Task: estimate the Stillinger-Weber (force field) result for Cd5SeTe4 [R3m] (-1% biaxial strain in the (0001) plane).
Answer: lowest ω_opt(Γ) (< 0 if imaginary) 30.99 cm^-1

Q: What does r²SCAN give for Ga1 Pt1 Zr4 [No. 97]?
A: The enthalpy of formation is -0.66 eV per atom.